Simulation summary

Formula; Case; Theory; Remark; Vertical charge transition level above the VBM of amorphous InGa3Zn2O8 (charge -1 → -2) [eV]; Lattice relaxation energy following the vertical -1 → -2 transition [eV]; Mass-weighted displacement ΔQ between charge states -1 and -2 [amu^½ Å]
interstitial-type O defect near the boundary of non-crystalline HfO2 on non-crystalline InGa3Zn2O8; 5.9 Å into the amorphous InGa3Zn2O8 from interface 1, bonded to 1 Ga + 1 O + 1 Zn at charge 0, bonded to 3 Ga at charge -2; HSE06 hybrid DFT; "one site in one model; a metastable level; includes a wider rearrangement of the stack; the defect moves or rebonds away from this site; not converged with the cell's size; its depth differs with its charge; this method missed its lab check; includes rebonding"; 3.68; 2.41; 28.4